DFT results

Q: What does GGA-PBE give for the (110) face of nickel vanadium sulfide (Ni₃VS₄) (P4̄3m, cubic) (different surface termination, without spin polarization)?
A: The workfunction is 5.30 eV.

Q: What does r2SCAN+rVV10 give for the (001) face of LiBaPt intermetallic (P4/nmm, tetragonal)?
A: The workfunction is 2.35 eV.